Calculated properties

Zr3Rh2Ga4 (space group P-6) (at p = 16 GPa) was studied in hybrid DFT (HSE06), where its volume equals 15.7 A^3/atom.
Pt2In (space group P63/mmc) (at p = 5 GPa) was studied in hybrid DFT (HSE06), where its volume equals 16.4 A^3/atom.
W4Ag (space group I4/m) was studied in hybrid DFT (HSE06), where its volume equals 16.1 A^3/atom.
Within DFT (r2SCAN), Pb5SnTe6 (space group C2/m) is found to have a volume of 34.5 A^3/atom.
CuAg7 (space group Fm-3m) ((100)-plane biaxial strain: +1%) was studied in GFN1-xTB (tight binding), where its volume equals 18.5 A^3/atom.
Within SevenNet-0 (machine-learned potential), GeSi10C5 (space group P3m1) (at 8 GPa) is found to have a volume of 12.3 A^3/atom.
Within hybrid DFT (HSE06), Mg3PbH2 (space group Cmcm) is found to have a volume of 16.1 A^3/atom.
SbNO2F6 (space group Cmmm) (at p = 8 GPa) was studied in HSE06+D3, where its volume equals 11.2 A^3/atom.
FeCo4Ni8 (space group C2/m) (at p = 8 GPa) was studied in MEAM (force field), where its volume equals 10.7 A^3/atom.
Within MACE-MPA-0 (machine-learned potential), BeAg2SiTe3S (space group P1) is found to have a volume of 26.2 A^3/atom.
Within SOGGA, Nb3W4Mo (space group I4/mmm) is found to have a volume of 16.1 A^3/atom.
Mg4CdSnS6 (space group P2/m) was studied in DFT (PBEsol), where its volume equals 18.9 A^3/atom.